bare W(110), H2O adsorbed on a full inhibitor layer of (dimethylamino)dimethyl(octyl)silane (bound by SiMe2(nOct)(NMe2) → SiC11H26N* + CH3*; 1.3 per nm²), 1.48 nm² cell, gas at 10 Pa
functional: transition-state theory on rev-vdW-DF2//r2SCAN+rVV10
remark: r2SCAN+rVV10 missed its lab check on layers' densities and losses
common logarithm of the fraction of sites occupied by the intact molecule at equilibrium at 250 °C, disregarding reactions: -10.0

clean TiN(100), reaction RuCpEt(CO)2 → Ru(C5H5)(CO)2* + Et* (RuCpEt(CO)2 = dicarbonyl(cyclopentadienyl)(ethyl)ruthenium) at a full inhibitor layer of butanethiol (bound by BuSH → C4H9S* + ½ H2; 5.6 per nm²), 1.78 nm² cell, gas at 10 Pa
functional: transition-state theory on rev-vdW-DF2//r2SCAN+rVV10
remark: not checked against measurements; from a constrained structure, not a true saddle; its electronic state is in doubt; the reference layer relaxed to a lower form; with estimated vibrations
log10(k/s⁻¹) from the adsorbed state at 250 °C: -41.2

clean ruthenium (0001) surface, reaction [C2H3O2]* + HfCp2Me2 → Me* + [C2H3O2]Hf(C5H5)2Me* (HfCp2Me2 = bis(cyclopentadienyl)dimethylhafnium) at a full inhibitor layer of acetic acid (bound by AcOH → C2H3O2* + ½ H2; 7.6 per nm²), less one molecule per cell,, 1.57 nm² cell
functional: r2SCAN+rVV10
remark: not checked against measurements; a product has no bond to the surface, and might desorb
reaction energy from the separated reactants to the adsorbed products: -1.12 eV

clean copper (111) surface, reaction HfCl4 → HfCl4* (between the inhibitors) at a full inhibitor layer of phenylphosphonic acid (bound by PhPO3H2 → PC6H6O3* + ½ H2; 4.7 per nm²), less one molecule per cell,, 1.48 nm² cell, gas at 10 Pa
functional: transition-state theory on r2SCAN+rVV10
remark: not checked against measurements; from a constrained structure, not a true saddle; the inhibitors move aside, over an unknown barrier; the top may be a constrained point on the way into the layer; with estimated vibrations
log10 of the net rate per site in s⁻¹ at 150 °C, ignoring competing reactions: 1.6
log10 of the net rate per site in s⁻¹ at 250 °C, ignoring competing reactions: 1.2
log10 of the net rate per site in s⁻¹ at 350 °C, ignoring competing reactions: 0.9

non-crystalline SiO2 with 4.1 surface OH groups per square nanometer, reaction O-H* + Cu(hfac)2 → O-Cu(hfac)* + Hhfac (Cu(hfac)2 = bis(hexafluoroacetylacetonato)copper), 2.90 nm² cell
functional: HSE06-D3(BJ)//r2SCAN+rVV10
remark: not checked against measurements; one patch of a glass that a learned potential made; the slab has a lower form
reaction energy from the separated reactants to the adsorbed products: -0.35 eV
ΔE_rxn (separated reactants → separated products): 0.10 eV
gaseous product desorption energy: 0.44 eV

non-crystalline HfO2 with 6.7 surface OH groups per square nanometer, reaction [C6H5N]H* + Y(MeCp)3 → [C6H5N]Y(MeCp)2* + MeCpH (Y(MeCp)3 = tris(methylcyclopentadienyl)yttrium) at a full inhibitor layer of aniline (bound by aniline + OH* → C6H6N* + H2O; 4.2 per nm²), less one molecule per cell,, 1.19 nm² cell, gas at 10 Pa
functional: transition-state theory on optB88-vdW//r2SCAN+rVV10
remark: not checked against measurements; an unconfirmed saddle; one patch of a glass that a learned potential made; with estimated vibrations
Arrhenius activation energy of the reaction from the adsorbed state at 250 °C: 2.10 eV
log10(k/s⁻¹) from the adsorbed state at 250 °C: -9.1
log10(k_−1/s⁻¹) for the reverse step at 250 °C: 4.2
log10 of the reaction probability at 250 °C: -16.6

non-crystalline Al2O3 with 7.2 surface OH groups per square nanometer, reaction [C5H7O2]* + Hf(NMe2)4 → NMe2* + [C5H7O2]Hf(NMe2)3* (Hf(NMe2)4 = tetrakis(dimethylamido)hafnium) at a full inhibitor layer of acetylacetone (enol) (bound by Hacac + OH* → C5H7O2* + H2O; 3.6 per nm²), 1.11 nm² cell, gas at 10 Pa
functional: transition-state theory on optB88-vdW//r2SCAN+rVV10
remark: not checked against measurements; from a constrained structure, not a true saddle; one patch of a glass that a learned potential made; the slab has a lower form; the top may be a constrained point on the way into the layer; with estimated vibrations
log10(k/s⁻¹) from the adsorbed state at 250 °C: -8.5

β-Si3N4(0001) slab with surface densities of 6.0 nm⁻² for Cl and 6.0 nm⁻² for NH, tricarbonyl(2,3-dimethylbutadiene)ruthenium adsorbed, 1.50 nm² cell
functional: HSE06-D3(BJ)//r2SCAN+rVV10
remark: not checked against measurements
ΔE_ads for the molecularly adsorbed state (negative = stable): -0.53 eV